Simulation summary

Pt6Te3Se (R3) was studied in r2SCAN meta-GGA, where its mean atomic volume equals 20.7 Å³ per atom.
In4NP3 (R3m) was studied in GFN1-xTB (tight binding), where its mean atomic volume equals 24.4 Å³ per atom.
CsKLi2ZrSe4 (P2) (-2% uniaxial strain along [100]) was studied in r2SCAN meta-GGA, where its mean atomic volume equals 30.7 Å³ per atom.
SrRh2As2 (P3_221) was studied in r2SCAN meta-GGA, where its mean atomic volume equals 20.5 Å³ per atom.